Crystal & Space group & System & Functional & Remark & Result \\
\hline
(100) Cu$_{2}$BSe$_{3}$ surface & Cmc2$_{1}$ & 16.4 Å film & BEEF-vdW & - & density of states within about 0.2 eV of the Fermi energy 0.640 states/eV per atom \\
(100) ordered Ga$_{0.5}$Al$_{0.5}$As$_{0.5}$Sb$_{0.5}$ surface & Pmm2 & 18.8 Å film & DFT (PBEsol) & - & electron affinity 4.20 eV \\
Pb$_{6}$YSr & Fm$\bar{3}$m & - & HSE06 hybrid DFT & - & density of states within about 0.4 eV of the Fermi energy 0.453 states/eV per atom \\
In$_{5}$CoHf & P4/mmm & neutral Co vacancy (V$_{\mathrm{Co}}$), 28-atom cell & HSE06 hybrid DFT & - & density of states within about 0.4 eV of the Fermi energy 0.368 states/eV per atom \\
Pb5CdSe3Te3 & P1 & neutral Cd-on-Te antisite (next to 6 Pb), 24-atom cell & HSE06 hybrid DFT & - & calculated largest spacing between adjacent energy levels near the Fermi level 0.649 eV; calculated gap between the highest occupied and lowest unoccupied levels 0.000 eV \\
W3Se2Te4 & P-6m2 & P substituting for Te (site 1 of 2), 1 in 16 & DD-PBE0 & doubtful & net spin magnetisation per cell 0.500 μB; maximum atom-resolved spin moment 0.083 μB \\
W2Fe3Si & P63/mmc & (10-10) surface, 12.2 Å film & DFT (PBEsol) & - & mean nearest-neighbour distance 2.413 Å; separation of the film's two opposite outermost atomic planes 11.07 Å; shortest interatomic distance 2.205 Å \\
FeLa$_{2}$BaS$_{5}$ & I4/mcm & - & HSE06 hybrid DFT & doubtful & calculated largest spacing between adjacent energy levels near the Fermi level 1.387 eV \\
In$_{3}$Au$_{8}$La$_{3}$ & C2/m & neutral In-on-La antisite (In$_{\mathrm{La}}$) (18-fold site), 28-atom cell, from the pure elements & r2SCAN+SOC & doubtful: it includes the strain energy of another functional's geometry & E$_{form}$ 2.80 eV \\
RuNi2Al3 & P-3m1 & Ge substituting for Al (next to 6 Ni and 2 Ru), 1 in 18 & HSE06 hybrid DFT & - & density of states within about 0.4 eV of the Fermi energy 0.373 states/eV per atom \\
Sc5SbTe4 & I4/m & S substituting for Te, 1 in 12 & r2SCAN meta-GGA & - & substitutional energy -1.71 eV \\
Cs$_{2}$GeSe$_{4}$ & C2/m & Rb substitutional on Cs (Rb$_{\mathrm{Cs}}$) (site 2 of 2), 1 in 12 & DFT (PBEsol) & - & substitutional energy 0.18 eV \\
Ni6Zn2Ge & P-62m & (10-10) surface, 17.6 Å film & DFT (PBEsol) & - & density of states within about 0.2 eV of the Fermi energy 0.818 states/eV per atom \\
AlV$_{3}$Nb$_{2}$ & R$\bar{3}$m & Mo substitutional on vanadium (Mo$_{\mathrm{V}}$), 1 in 12 & MGGAC & - & density of states within about 0.4 eV of the Fermi energy 0.985 states/eV per atom \\
Ga$_{2}$InAs$_{2}$Sb & Cm & - & r2SCAN+D4 & - & electron band mass 0.03 m_0 \\
SnIn$_{2}$CaTe$_{4}$ & P2/m & Mg substitutional on In (Mg$_{\mathrm{In}}$) (site 2 of 2), 1 in 8 & HSE06 hybrid DFT & - & density of states within about 0.4 eV of the Fermi energy 0.324 states/eV per atom \\